Relaxed structures from a DFT study of these cases:
- a Si dangling bond (backed by three O) with added H near the interface of SiO2 on Si(001) under 1.5% biaxial tension
- a Si dangling bond (backed by three O) near the interface of SiO2 on Si(001) under 1.5% biaxial tension

They can include metastable forms and reference structures, such as a clean host or a free molecule. Learned potentials proposed many of the starting structures, and made any amorphous part.

A periodic cell (H7O69Si133, charge +1), relaxed in HSE06:
209
Lattice="11.0519 0 0 0 11.0519 0 0.5807 0.1501 29.684" pbc="T T T"
O 2.855 8.313 0.176
O 8.445 2.745 0.272
Si 1.699 7.212 0.628
Si 1.32 1.278 0.733
Si 4.456 4.19 0.672
Si 9.295 9.254 0.74
Si 3.976 9.444 0.655
Si 7.352 1.607 0.778
Si 7.589 7.506 0.783
Si 9.566 3.815 0.859
Si 2.876 5.517 1.87
Si 5.671 8.335 1.932
Si 2.862 0.013 1.989
Si 8.452 5.602 1.964
Si 0.094 8.332 1.958
Si 5.756 2.817 2.053
Si 8.42 11.018 2.072
Si 0.055 2.648 2.162
Si 4.289 1.404 3.308
Si 1.513 4.147 3.297
Si 4.3 6.882 3.258
Si 1.468 9.701 3.343
Si 7.083 4.233 3.379
Si 9.864 6.893 3.351
Si 6.951 9.718 3.377
Si 9.776 1.287 3.488
Si 2.898 8.281 4.61
Si 8.406 8.295 4.643
Si 5.622 0.045 4.721
Si 2.901 2.782 4.652
Si 8.42 2.783 4.712
Si 0.169 5.517 4.694
Si 5.647 5.557 4.692
Si 0.139 11.015 4.779
Si 1.524 1.402 6.032
Si 7.022 1.419 6.048
Si 9.827 4.143 6.036
Si 4.272 4.161 6.019
Si 1.544 6.915 6.011
Si 7.038 6.934 6.024
Si 4.243 9.672 6.007
Si 9.772 9.643 6.053
Si 8.427 5.532 7.348
Si 5.648 2.795 7.373
Si 11.194 2.766 7.386
Si 2.905 5.542 7.374
Si 5.646 8.317 7.361
Si 11.184 8.272 7.356
Si 2.885 11.059 7.362
Si 8.408 11.068 7.375
Si 4.267 1.403 8.688
Si 9.797 1.388 8.73
Si 1.526 4.151 8.715
Si 7.048 4.164 8.708
Si 4.283 6.931 8.725
Si 9.811 6.895 8.697
Si 1.493 9.675 8.696
Si 7.014 9.7 8.716
Si 5.63 0.052 10.045
Si 11.188 5.52 10.044
Si 8.412 8.283 10.007
Si 2.915 2.774 10.052
Si 8.411 2.781 10.069
Si 5.681 5.545 10.053
Si 2.879 8.32 10.052
Si 11.182 11.045 10.057
Si 1.54 1.377 11.379
Si 6.989 1.425 11.414
Si 4.309 4.16 11.395
Si 9.812 4.16 11.406
Si 1.517 6.897 11.382
Si 7.06 6.925 11.397
Si 9.772 9.646 11.359
Si 4.243 9.742 11.386
Si 11.22 2.757 12.688
Si 2.95 5.55 12.719
Si 11.131 8.235 12.694
Si 5.649 8.354 12.654
Si 8.353 11.017 12.661
Si 5.648 2.825 12.826
Si 8.439 5.544 12.768
Si 2.887 11.095 12.803
Si 9.765 1.345 13.902
Si 1.575 4.136 14.021
Si 4.327 7.01 14.028
Si 1.449 9.604 13.995
Si 6.978 9.678 14.067
Si 4.267 1.444 14.208
Si 7.066 4.228 14.173
Si 9.802 6.903 14.156
Si 11.019 10.914 15.239
Si 8.506 2.719 15.331
Si 11.268 5.471 15.384
Si 2.852 8.297 15.358
Si 8.343 8.305 15.439
Si 3.076 3.052 15.532
Si 5.817 5.846 15.457
Si 5.668 11.075 15.484
O 0.979 0.806 16.116
Si 10.255 3.709 16.559
Si 7.385 1.171 16.71
Si 4.244 4.717 16.652
Si 1.799 6.646 16.695
Si 4.094 9.764 16.69
Si 9.476 9.885 16.677
O 2.34 2.665 16.997
Si 6.989 7.226 17.037
Si 0.824 2.091 17.071
O 3.027 5.685 17.229
O 8.461 11.077 17.223
H 3.203 10.684 17.451
O 5.064 4.054 17.906
H 9.847 4.107 17.923
O 6.852 2.057 17.987
O 1.012 7.27 17.988
O 10.104 9.104 17.989
Si 5.483 8.657 18.165
O 0.429 1.531 18.541
Si 6.378 3.465 18.624
O 7.609 4.532 18.678
O 9.636 6.55 18.736
Si 10.711 7.777 18.702
Si 8.061 6.1 18.895
O 6.098 9.934 19.033
O 4.892 7.637 19.329
Si 11.094 1.251 20.05
O 5.884 3.153 20.127
O 11.142 8.244 20.2
O 9.497 1.177 20.334
O 7.805 6.363 20.5
Si 5.78 10.514 20.508
O 0.676 10.891 20.54
O 4.806 0.757 20.564
O 0.666 2.501 20.907
O 3.321 2.863 20.872
Si 4.695 7.78 20.926
Si 4.848 2.309 21.002
O 7.176 11.013 21.139
O 1.713 4.978 21.186
Si 11.06 9.539 21.154
O 3.162 7.337 21.252
O 5.037 9.32 21.334
Si 8.727 0.223 21.412
Si 1.906 3.389 21.354
O 9.495 9.854 21.441
O 5.64 6.801 21.796
Si 7.126 6.184 21.958
Si 2.43 6.165 22.07
O 7.057 4.623 22.431
O 5.334 2.534 22.526
O 0.766 9.242 22.545
O 8.873 0.961 22.835
O 3.546 5.31 22.876
O 1.801 3.054 23.061
O 1.38 6.765 23.123
O 7.881 7.013 23.13
H 1.053 2.536 23.384
Si 6.311 3.523 23.364
Si 0.683 8.116 23.699
H 2.228 3.591 23.843
O 10.212 7.772 24.02
O 7.319 2.575 24.197
Si 8.214 1.223 24.278
O 5.39 4.346 24.417
Si 4.029 5.187 24.405
Si 8.748 7.309 24.467
O 7.342 10.963 24.7
O 2.772 4.271 24.999
O 1.415 8.636 25.023
O 4.167 6.627 25.076
O 9.483 1.519 25.246
O 8.88 5.918 25.301
O 8.126 8.514 25.374
O 5.605 8.89 25.458
H 2.895 10.63 25.486
Si 7.025 9.679 25.666
O 0.808 2.742 25.816
Si 2.227 9.494 26.135
Si 4.688 7.737 26.158
Si 10.361 2.279 26.369
Si 2.072 3.624 26.351
O 9.595 3.673 26.709
O 3.371 8.485 26.74
Si 9.144 5.246 26.754
O 3.208 2.713 27.019
O 5.424 4.181 27.135
O 6.998 10.339 27.149
O 5.545 6.868 27.234
O 1.193 10.085 27.236
O 1.625 4.841 27.275
O 10.633 1.183 27.529
O 5.421 1.464 27.482
O 10.351 6.089 27.459
O 7.748 5.362 27.553
Si 4.662 2.869 27.736
Si 6.161 5.474 27.817
Si 6.231 0.246 28.216
Si 0.604 5.588 28.296
Si 11.275 10.906 28.253
O 10.149 9.898 28.846
O 1.451 6.768 28.997
H 7.881 7.407 29.033
O 5.191 10.356 29.022
O 7.318 0.969 29.159
O 4.464 3.205 29.3
O 11.11 4.484 29.322
H 2.463 2.341 29.42
O 5.889 5.401 29.41
O 1.034 0.328 29.553

A periodic cell (H7O69Si133, net moment 1 μB), relaxed in HSE06:
209
Lattice="11.0519 0 0 0 11.0519 0 0.5807 0.1501 29.684" pbc="T T T"
O 2.864 8.307 0.195
O 8.447 2.742 0.297
Si 1.704 7.206 0.636
Si 1.323 1.272 0.729
Si 4.469 4.183 0.666
Si 9.309 9.247 0.748
Si 3.987 9.44 0.658
Si 7.358 1.598 0.791
Si 7.599 7.5 0.796
Si 9.568 3.813 0.878
Si 2.885 5.507 1.871
Si 5.678 8.328 1.941
Si 8.453 5.596 1.984
Si 0.102 8.324 1.973
Si 2.865 11.059 1.992
Si 5.761 2.812 2.062
Si 8.429 11.009 2.083
Si 0.06 2.637 2.17
Si 4.294 1.397 3.314
Si 1.52 4.138 3.302
Si 4.305 6.872 3.263
Si 7.085 4.224 3.393
Si 9.87 6.885 3.365
Si 1.477 9.694 3.352
Si 6.959 9.709 3.386
Si 9.784 1.278 3.499
Si 2.905 8.271 4.618
Si 5.627 0.036 4.728
Si 2.905 2.773 4.66
Si 8.426 2.773 4.722
Si 0.177 5.506 4.702
Si 5.649 5.548 4.703
Si 8.412 8.286 4.656
Si 0.145 11.005 4.79
Si 1.529 1.391 6.041
Si 9.834 4.132 6.045
Si 4.276 4.151 6.029
Si 1.551 6.905 6.02
Si 7.043 6.924 6.034
Si 4.25 9.662 6.015
Si 7.027 1.408 6.057
Si 9.779 9.633 6.064
Si 0.147 2.753 7.397
Si 5.653 2.784 7.383
Si 2.91 5.531 7.386
Si 8.431 5.52 7.357
Si 5.65 8.306 7.37
Si 11.19 8.26 7.366
Si 2.888 11.046 7.37
Si 8.413 11.057 7.385
Si 4.269 1.39 8.695
Si 9.802 1.377 8.742
Si 1.531 4.137 8.725
Si 7.053 4.153 8.72
Si 4.288 6.919 8.736
Si 9.817 6.882 8.706
Si 1.499 9.662 8.707
Si 7.019 9.689 8.726
Si 8.417 8.269 10.015
Si 2.92 2.761 10.063
Si 8.415 2.769 10.082
Si 5.685 5.533 10.065
Si 11.192 5.504 10.053
Si 2.884 8.305 10.066
Si 11.187 11.032 10.068
Si 5.63 11.091 10.051
Si 1.545 1.365 11.391
Si 6.984 1.414 11.419
Si 4.314 4.146 11.409
Si 9.819 4.147 11.42
Si 1.523 6.875 11.392
Si 7.066 6.913 11.409
Si 9.776 9.63 11.367
Si 4.249 9.729 11.399
Si 11.227 2.743 12.703
Si 2.953 5.53 12.737
Si 11.133 8.211 12.697
Si 5.655 8.339 12.667
Si 8.344 11.001 12.657
Si 5.65 2.812 12.843
Si 8.445 5.533 12.782
Si 2.892 11.082 12.816
Si 9.752 1.327 13.89
Si 1.583 4.115 14.049
Si 4.335 6.991 14.04
Si 1.455 9.575 13.991
Si 6.986 9.665 14.078
Si 4.268 1.434 14.227
Si 7.072 4.216 14.188
Si 9.809 6.889 14.172
Si 11.031 10.911 15.21
Si 8.52 2.708 15.336
Si 11.274 5.456 15.405
Si 2.859 8.281 15.363
Si 5.826 5.835 15.476
Si 8.365 8.309 15.453
Si 5.675 11.063 15.492
Si 3.077 3.028 15.576
O 1.035 0.875 15.945
Si 10.271 3.686 16.578
Si 7.393 1.166 16.713
Si 4.255 4.702 16.682
Si 1.807 6.638 16.712
Si 4.099 9.75 16.693
Si 9.509 9.898 16.692
Si 0.824 2.038 17.048
O 2.338 2.634 17.037
Si 7.006 7.226 17.051
O 3.038 5.68 17.236
O 8.467 11.07 17.218
H 3.197 10.676 17.434
O 5.088 4.056 17.927
H 9.854 4.079 17.939
O 6.866 2.062 17.976
O 1.025 7.278 17.993
O 10.122 9.103 17.991
Si 5.49 8.655 18.178
O 11.384 1.28 18.387
Si 6.405 3.462 18.645
O 7.636 4.534 18.664
O 9.653 6.557 18.74
Si 10.731 7.784 18.724
Si 8.084 6.096 18.913
O 6.101 9.942 19.018
O 4.902 7.635 19.332
Si 11.127 1.238 19.974
O 5.946 3.141 20.144
O 11.161 8.264 20.208
O 9.534 1.177 20.324
O 7.824 6.35 20.51
Si 5.802 10.526 20.505
O 0.715 10.902 20.539
O 4.84 0.769 20.555
O 0.751 2.576 20.55
O 3.362 2.904 20.781
Si 4.697 7.784 20.937
Si 4.845 2.328 20.997
O 1.76 4.974 21.145
O 7.218 10.992 21.105
Si 11.101 9.563 21.172
O 3.174 7.337 21.257
O 5.052 9.329 21.32
Si 8.76 0.238 21.409
Si 1.913 3.351 21.357
O 9.537 9.873 21.465
O 5.667 6.823 21.793
Si 7.137 6.183 21.973
Si 2.444 6.13 22.056
O 7.05 4.629 22.447
O 5.341 2.534 22.523
O 0.804 9.239 22.554
O 8.851 0.979 22.829
H 10.063 4.314 22.766
O 1.691 2.892 22.883
O 3.584 5.333 22.88
O 1.397 6.755 23.111
O 7.902 7.016 23.136
Si 6.298 3.523 23.377
H 2.111 3.367 23.604
Si 0.714 8.099 23.693
O 10.236 7.772 24.023
O 7.313 2.581 24.214
Si 8.22 1.237 24.28
O 5.389 4.342 24.437
Si 4.019 5.183 24.414
Si 8.773 7.312 24.469
O 7.35 10.97 24.71
O 1.434 8.613 25.031
O 2.795 4.334 25.072
O 4.212 6.641 25.064
O 9.474 1.514 25.266
O 8.89 5.926 25.316
O 8.149 8.52 25.377
O 5.626 8.898 25.478
H 2.9 10.627 25.49
Si 7.047 9.684 25.668
O 0.819 2.746 25.899
Si 2.24 9.485 26.132
Si 4.704 7.733 26.155
Si 10.374 2.276 26.367
Si 2.096 3.632 26.351
O 9.584 3.662 26.727
O 3.39 8.485 26.749
Si 9.157 5.237 26.757
O 3.229 2.703 27.032
O 5.461 4.17 27.155
O 1.203 10.068 27.244
O 7.027 10.332 27.163
O 1.664 4.817 27.346
O 5.554 6.868 27.25
O 10.612 1.162 27.537
O 5.445 1.457 27.496
O 10.371 6.073 27.465
O 7.77 5.377 27.575
Si 4.677 2.863 27.731
Si 6.179 5.476 27.82
Si 6.25 0.237 28.218
Si 11.28 10.899 28.242
Si 0.619 5.577 28.307
O 10.167 9.883 28.862
O 1.443 6.774 29.02
H 7.894 7.397 29.049
O 5.209 10.348 29.034
O 7.328 0.952 29.183
O 4.485 3.191 29.307
H 2.479 2.345 29.434
O 11.11 4.5 29.361
O 5.902 5.401 29.421
O 1.042 0.326 29.55

A periodic cell (H7O69Si133, charge -1), relaxed in HSE06:
209
Lattice="11.0519 0 0 0 11.0519 0 0.5807 0.1501 29.684" pbc="T T T"
O 2.886 8.35 0.197
O 8.458 2.771 0.292
Si 1.346 1.316 0.647
Si 4.569 4.211 0.616
Si 1.711 7.264 0.628
Si 4.017 9.477 0.638
Si 9.357 9.292 0.729
Si 7.395 1.609 0.789
Si 9.572 3.859 0.845
Si 7.637 7.548 0.787
Si 2.933 5.536 1.802
Si 5.708 8.368 1.926
Si 2.873 0.05 1.95
Si 8.467 5.633 1.975
Si 0.131 8.372 1.987
Si 0.088 2.675 2.112
Si 5.795 2.832 2.057
Si 8.476 11.04 2.084
Si 1.554 4.174 3.247
Si 4.325 6.903 3.23
Si 4.305 1.428 3.288
Si 1.504 9.747 3.344
Si 7.105 4.258 3.385
Si 9.888 6.921 3.353
Si 6.986 9.746 3.372
Si 9.825 1.328 3.476
Si 2.919 2.81 4.632
Si 2.927 8.306 4.594
Si 8.428 8.319 4.645
Si 5.641 0.07 4.706
Si 8.453 2.81 4.705
Si 0.205 5.534 4.668
Si 5.66 5.582 4.684
Si 0.169 11.053 4.78
Si 1.548 1.435 6.03
Si 7.042 1.444 6.033
Si 4.285 4.186 6.008
Si 9.858 4.17 6.026
Si 1.566 6.939 5.994
Si 7.054 6.957 6.02
Si 4.267 9.694 5.998
Si 9.794 9.673 6.045
Si 8.445 5.552 7.339
Si 0.148 8.292 7.344
Si 8.421 0.039 7.367
Si 0.158 2.79 7.386
Si 5.663 2.817 7.361
Si 2.917 5.565 7.367
Si 5.661 8.338 7.358
Si 2.903 11.079 7.354
Si 4.28 1.425 8.68
Si 9.806 1.411 8.726
Si 1.537 4.176 8.714
Si 7.06 4.185 8.7
Si 9.823 6.919 8.69
Si 4.292 6.952 8.721
Si 1.506 9.696 8.688
Si 7.027 9.723 8.712
Si 5.634 0.07 10.04
Si 2.923 2.793 10.047
Si 11.192 5.539 10.042
Si 5.687 5.562 10.047
Si 8.42 8.302 10.003
Si 8.413 2.798 10.068
Si 2.883 8.336 10.051
Si 11.188 11.062 10.05
Si 1.542 1.396 11.374
Si 6.984 1.444 11.414
Si 4.311 4.178 11.395
Si 9.813 4.179 11.403
Si 1.518 6.912 11.385
Si 7.061 6.944 11.392
Si 9.777 9.664 11.356
Si 4.245 9.761 11.383
Si 5.644 8.367 12.65
Si 11.217 2.771 12.685
Si 2.945 5.559 12.726
Si 11.128 8.248 12.695
Si 8.347 11.03 12.654
Si 5.637 2.839 12.832
Si 8.434 5.56 12.766
Si 2.883 11.111 12.803
Si 9.755 1.359 13.893
Si 1.565 4.143 14.032
Si 4.318 7.026 14.028
Si 1.447 9.616 13.995
Si 6.974 9.688 14.062
Si 4.248 1.462 14.22
Si 7.056 4.245 14.172
Si 9.792 6.919 14.158
Si 11.008 10.928 15.228
Si 8.5 2.736 15.324
Si 11.256 5.485 15.384
Si 2.848 8.315 15.367
Si 8.325 8.312 15.444
Si 5.798 5.856 15.456
Si 5.66 11.085 15.473
Si 3.033 3.044 15.573
O 0.974 0.848 16.062
Si 10.244 3.724 16.561
Si 7.373 1.184 16.695
Si 4.22 4.722 16.653
Si 1.779 6.666 16.703
Si 4.099 9.78 16.698
Si 9.469 9.896 16.675
O 2.29 2.661 17.033
Si 6.969 7.228 17.046
Si 0.771 2.073 17.099
O 3.01 5.703 17.215
O 8.445 11.087 17.195
H 3.194 10.717 17.42
O 5.064 4.068 17.88
H 9.822 4.142 17.911
O 6.833 2.068 17.954
O 0.984 7.288 17.982
O 10.088 9.108 17.972
Si 5.473 8.667 18.191
O 11.298 1.424 18.478
Si 6.365 3.469 18.622
O 7.604 4.529 18.634
O 9.61 6.567 18.73
Si 10.689 7.793 18.722
Si 8.044 6.091 18.908
O 6.125 9.916 19.049
O 4.837 7.644 19.306
Si 11.025 1.265 20.061
O 5.866 3.155 20.103
O 11.115 8.273 20.2
O 9.443 1.172 20.439
O 4.818 0.764 20.484
O 7.764 6.325 20.492
Si 5.768 10.513 20.527
O 0.64 10.906 20.521
O 0.625 2.567 20.735
O 3.268 2.852 20.705
Si 4.768 2.318 20.945
Si 4.618 7.78 20.918
O 1.698 4.919 21.204
O 3.105 7.291 21.216
Si 11.06 9.562 21.184
O 7.158 10.958 21.197
O 4.945 9.334 21.294
Si 1.887 3.304 21.426
Si 8.701 0.206 21.539
O 9.498 9.847 21.502
O 5.62 6.852 21.761
Si 7.072 6.183 21.966
Si 2.395 6.102 22.075
O 6.931 4.641 22.445
O 5.228 2.538 22.463
O 0.823 9.251 22.532
O 3.557 5.354 22.889
O 8.817 0.874 22.986
O 1.967 2.85 22.968
O 1.333 6.755 23.089
O 7.884 7.026 23.079
Si 6.182 3.501 23.35
H 1.179 2.664 23.489
Si 0.7 8.117 23.685
O 10.202 7.865 23.971
O 7.196 2.539 24.116
Si 8.021 1.168 24.384
O 5.271 4.249 24.446
Si 3.965 5.187 24.433
Si 8.753 7.348 24.417
H 10.882 2.01 24.625
O 7.047 10.917 24.624
O 4.351 6.647 24.993
O 1.455 8.587 25.015
O 2.726 4.576 25.232
O 8.914 5.968 25.238
O 8.095 8.539 25.308
O 8.958 1.349 25.638
O 5.565 8.893 25.567
H 3.006 10.491 25.586
Si 6.98 9.673 25.655
Si 10.422 2.187 26.047
Si 4.739 7.649 26.186
Si 2.286 9.358 26.179
O 0.906 2.938 26.358
O 9.582 3.628 26.424
Si 2.221 3.755 26.529
Si 9.294 5.186 26.613
O 3.372 8.289 26.795
O 3.455 2.791 26.954
O 10.728 1.014 27.249
O 5.766 4.12 27.155
O 10.602 5.973 27.24
O 5.652 6.804 27.246
O 7.094 10.29 27.162
O 1.276 9.904 27.317
O 5.57 1.439 27.472
O 7.99 5.447 27.577
Si 4.869 2.878 27.684
O 2.021 4.899 27.676
Si 6.395 5.465 27.81
Si 11.324 10.891 28.136
Si 6.337 0.215 28.201
Si 0.723 5.611 28.3
O 10.206 9.921 28.86
H 7.938 7.449 29.039
O 5.258 10.354 29.016
O 1.343 6.906 29.072
O 7.385 0.906 29.22
O 4.627 3.207 29.263
O 11.066 4.601 29.339
O 1.063 0.41 29.445
H 2.58 2.411 29.421
O 6.078 5.397 29.418
